DFT results

At the r2SCAN level, TiWPtAl3 in Amm2 shows a formation energy of -0.52 eV/atom.
According to LAK, Cd2 O5 Sc2 in R3m, No. 160 (remark: doubtful: it includes the strain energy of another functional's geometry) has a formation energy of -2.66 eV/atom.
At the TPSS level, Al2 N1 P1 in Pmn2$_1$, No. 31 shows a formation energy of -0.80 eV/atom.
At the LAK level, Hf3ZrC2N2 in Cmmm (remark: doubtful: it includes the strain energy of another functional's geometry) shows a formation energy of -1.52 eV/atom.